Computed values

| crystal | symmetry | method | result |
|---|---|---|---|
| Ba3 Bi2 O9 W1 | P-3c1, no. 165 | r²SCAN | ab-plane hole mass 0.32 m_e; hole mass parallel to the c-axis 1.4 m_e |
| calcium tetrafluoroborate | R-3, no. 148 | r2SCAN+rVV10 | ab-plane hole mass 13 m_e; hole mass parallel to the c-axis 17 m_e |
| O5 P1 Pb1 V1 | P-1, no. 2 | r2SCAN+U | hole effective mass mh* at 4° from [010] 1.5 m_e; effective mass of holes at 12° to the bc-plane normal 20 m_e; mh* at 23° from [10−1] 33 m_e |
| Li4CdO3 | R-3m | r²SCAN | ab-plane hole mass 1.5 m_e; hole mass parallel to the c-axis 6.3 m_e |
| Cl2 Se2 Th1 | C2/m, no. 12 | r2SCAN+rVV10 | mh* at 2° from [101] 0.60 m_e; mh* at 3° from [10−1] 1.7 m_e |
| C14H11NO2S | P-1, no. 2 | r2SCAN+rVV10 | hole effective mass at 23° from the a axis 2.4 m_e; mh* at 18° from [1−10] 23 m_e; hole effective mass at 4° from the normal to the ab plane 31 m_e |
| RbLiCdO2 | C2/m | r²SCAN | hole effective mass along the b axis 1.1 m_e; hole effective mass at 4° from the a axis 4.9 m_e; hole effective mass at 4° from the normal to the ab plane 12 m_e |
| SrSnTa2O7 | I-4m2 | r²SCAN | ab-plane hole mass 0.77 m_e |
| Cl5 K1 Tl4 | Immm, no. 71 | r2SCAN+rVV10 | hole effective mass along the b axis 0.45 m_e; hole mass along the a-axis 0.77 m_e; hole mass parallel to the c-axis 6.0 m_e |
| Ca(N3)2·2H2O | P21/c, no. 14 | r2SCAN+rVV10 | hole effective mass along the b axis 1.9 m_e; hole effective mass at 5° from the a axis 35 m_e; hole effective mass at 5° from the normal to the ab plane 45 m_e |
| Li2AgRuCl8 | P2/m | r²SCAN | mh* at 3° from [101] 0.45 m_e; hole effective mass along the b axis 2.5 m_e; mh* along [10−1] 17 m_e |
| LiTlP2O7 | P21 | r²SCAN | hole effective mass at 3° from the a axis 2.0 m_e; hole effective mass along the b axis 23 m_e |